{"formula": "Ga2PSb", "sg": "P3m1", "case": "on the lattice of In2PSb", "xc": "GGA-PBE", "mean density of states in a window of roughly ±0.2 eV centred on EF [states/eV per atom]": 0.109}